First-principles data

* In3Al2As4P (space group P1): r2SCAN+D3(BJ) mh* (harmonic average over directions) 0.179 m_0
* Al₅GaP₂As₃Sb (space group No. 8): DFT (PBEsol) mh* (harmonic average over directions) 0.275 m_0, Ga₆P₂As₃Sb–Al₆P₂As₃Sb mixing energy (Cm endmembers as reference) 9.370 meV/atom
* Hf₂MoWO₁₀ (space group No. 6): DFT (PBEsol) (remark: doubtful) mh* (harmonic average over directions) 2.538 m_0
* MoSeTe (space group No. 164): GLLB-SC mh* (harmonic average over directions) 1.109 m_0
* WMoSeTe₃ (space group No. 11): r2SCAN+rVV10 mh* (harmonic average over directions) 1.453 m_0
* Hg₃AsSe₃SI (space group No. 186), 2D sheet, 2 layers: PBE+D3(BJ) mh* (harmonic average over directions) 0.468 m_0
* MoW₂O₉ (space group No. 164): DFT (r2SCAN) (remark: doubtful) mh* (harmonic average over directions) 1.668 m_0
* Mg₃CdZn₂S₆ (space group No. 5): DFT (PBEsol) mh* (harmonic average over directions) 0.582 m_0, GH 21.76 GPa, Hill Young's modulus EH 58.72 GPa, max. Γ phonon freq. (computed cell) 381.2 cm^-1, Cd₂ZnS₃–Mg₂ZnS₃ mixing energy (I-4m2 endmembers as reference) -0.651 meV/atom, isotropic Poisson ratio (VRH) 0.349